First-principles data

1. lithium orthothiogermanate (Pnma), ion: Li, by: vacancy, directions: 1: a search for hops corrected in HSE06 (with a learned potential, which alone relaxed some or all structures) Li vacancy migration barrier along the lowest-energy path (HSE06) 0.21 eV